First-principles data

InAu2AsS4 (No. 1), at 6 GPa / HSE06 / calculated minimum direct band gap 1.302 eV